Simulation summary

Task: estimate the HSEsol result for CrIr₅ (Cmmm, no. 65).
Answer: net spin moment 0.18 μ_B/atom

Task: estimate the SOGGA result for MnAlO₃ (R3̄, no. 148) (remark: not the ground state).
Answer: net spin moment 0.80 μ_B/atom